HSE06-D3(BJ)//r2SCAN+rVV10 predicts that the reaction O-Si(SiCl3)(OH)2* + H2O → O-Si(OH)3* + SiHCl3 (co-reactant's ligand exchange; following O-H* + Si2Cl6 → O-Si(SiCl3)Cl2* + HCl and then O-Si(SiCl3)Cl2* + H2O → O-Si(SiCl3)Cl(OH)* + HCl and then O-Si(SiCl3)Cl(OH)* + H2O → O-Si(SiCl3)(OH)2* + HCl; the grafted Si is bonded to one O of the surface; SiCl3 = trichlorosilyl) on hydroxylated α-cristobalite SiO2(101) (single silanols, 4.9 OH/nm²) (1.63 nm² cell) (remark: not checked against measurements) has a reactant adsorption energy (negative if bound) of -0.77 eV, a final-state energy with the by-product desorbed, referenced to the isolated reactants of -0.81 eV, a reaction energy ΔE at the best site sampled, with reactants and products at infinite separation of -1.00 eV, a ΔE (separated reactants → adsorbed products, before desorption) of -1.44 eV and a desorption energy of the gas-phase product of 0.63 eV. ωB97M-V//r2SCAN+rVV10 gives the etch step *Zn + *SH + HCl(g) → *Zn-Cl + H2S(g) (HCl turning SH into H2S) on zb-ZnS(110) with 1 ML H2S (one per top Zn), a third of the H2S dissociated to SH + H (1.22 nm² cell) (remark: not checked against measurements; the reference surface relaxed to a lower form) an adsorption energy before reaction (negative if bound) of -0.34 eV, an energy change of reaction, separated reactants to products after desorption of -0.43 eV and a lowest reaction energy found among the sites, separated reactants to separated products of -0.45 eV.